DFT (LDA) gives a bilayer of α-In2Se3-type In2S3 (fourfold side down) in AbBcA AbBcA stacking (registry given bottom first, anions in caps) (remark: not checked against measurements; rough, as the gap is nearly or fully closed; a layer's own planes slip at some shifts, so it may keep its form only by symmetry) an energy relative to AbBcA BcCaB stacking of 82.56 meV per unit cell, a perpendicular distance between facing atomic planes of neighbouring layers of 3.640 Å and a potential step (top vacuum minus bottom vacuum) of -2658.2 mV.
r2SCAN+rVV10 gives a bilayer of α-In2Se3 (fourfold side down) midway between AbBcA BcCaB and AbBcA CaAbC stacking (registry given bottom first, anions in caps) (remark: not checked against measurements; rough, as the gap is nearly or fully closed; a layer's own planes slip at some shifts, so it may keep its form only by symmetry) an energy relative to AbBcA BcCaB stacking of 21.91 meV per unit cell, a perpendicular distance between facing atomic planes of neighbouring layers of 3.244 Å and a potential step (top vacuum minus bottom vacuum) of -2494.0 mV.
HSE06-D3(BJ) on r2SCAN+rVV10 geometries predicts that a bilayer of α-In2Se3-type Ga2Se3 (fourfold side down) midway between AbBcA BcCaB and AbBcA CaAbC stacking (registry given bottom first, anions in caps) (remark: not checked against measurements; sensitive to the layer spacing, which this method didn't relax) has an energy relative to AbBcA BcCaB stacking of 29.13 meV per unit cell.